Formula; Case; Theory; C-H distance in the transition state (breaking bond) [Å]; Magnitude of the transition state's imaginary frequency (rigid slab) [cm-1]; Net Bader charge on the adsorbate in the transition state [e]; Zero-point correction to the forward barrier [eV]
elementary step CH3CH2I* → CH2CH2I* + H* on CO-covered Rh(111) with 9.9 preadsorbed CO per nm²; in-plane cell area 1.01 nm²; rev-vdW-DF2; 1.71; 573; 0.46; -0.13